Ag$_{3}$AuLa$_{2}$ (Pmm2) by MACE-MPA-0 (machine-learned potential) -> volume 25.0 Å³ per atom
CaGa2Si2 (P63/mmc) by LDA -> volume 20.0 Å³ per atom
CoGeZr$_{2}$ (P2$_{1}$/m) by MS0 -> volume 17.5 Å³ per atom
CsTl2BiF6 (R3) by N12 -> volume 23.3 Å³ per atom